Calculated properties

TaN(10-10) [P-6m2] with a Ta2C(01-11) overlayer was studied in r2SCAN+rVV10, where its work of separation W_sep equals 3.19 J/m², its shortest nearest-neighbor distance across the interface equals 2.08 Å and its work function difference (Ta2C minus TaN) equals -0.950 eV.

Ca4 N2 S1 (Cmcm) was studied in r2SCAN+rVV10, where its volume per atom equals 18.7 Å^3/atom.

MgO(100) with an Y2BiO2(103) overlayer was studied in r2SCAN+rVV10 (remark: this method failed a lab check: work of separation), where its work of separation W_sep equals 0.775 J/m².

Within r2SCAN+rVV10, hexagonal MoTe2(0001) with a Cu(100) overlayer (remark: this method failed a lab check: work of separation) is found to have a work of separation W_sep of 1.06 J/m².

a Cu(100)/La4Ti3O12(10-14) stack was studied in r2SCAN+rVV10 with HSE06 band edges (remark: this method failed a lab check: a barrier's change between two metals on one substrate), where its Schottky barrier to the conduction band equals 0.741 eV and its Schottky barrier to the valence band equals 3.75 eV.

Sc2S3(001) with a rhombohedral GeTe(11-20) overlayer was studied in r2SCAN+rVV10, where its work of separation W_sep equals 0.422 J/m², its shortest nearest-neighbor distance across the interface equals 2.46 Å and its interface dipole potential step ΔV equals 0.0912 eV.

Within r2SCAN+rVV10, SrTiO3(100) with a PbZrO3(100) overlayer is found to have a work of separation W_sep of 1.01 J/m², a shortest nearest-neighbor distance across the interface of 1.96 Å and an interface dipole potential step ΔV of -0.477 eV.

Within r2SCAN+rVV10, Ta2B(001) with an In(101) overlayer, lattice match 3 is found to have a work of separation W_sep of 2.51 J/m², a shortest nearest-neighbor distance across the interface of 2.88 Å and a work function difference (In minus Ta2B) of -1.15 eV.